First-principles data

K2Cr3SbO8 (space group C2/m, monoclinic) was studied in r2SCAN+U, where its density equals 4.07 g/cm³ and its decomposition energy (negative if stable) equals -16 meV per atom.
Within PBE, KB2H7 (space group Cm, monoclinic) (NSP calculation) is found to have a density of 0.98 g/cm³ and a cohesive energy of the solid of 3.16 eV atom⁻¹.